Simulation summary

InAuI2 in C2/m, -1% uniaxial strain along [100]
functional: r2SCAN
volume: 40.2 Å³/atom